Calculated properties

Within r²SCAN, an extra Ar atom in amorphous Ta4N5 (mean over cells) (remark: not checked against measurements; a cell of the glass isn't fully settled; the settled glass's own saddles weren't calculated, which makes the barrier unsure; leaves out a cell with no converged saddle; a learned potential made the glass) is found to have a zero-point correction to the activation energy of permeation (from Ar gas) of 0.04 eV.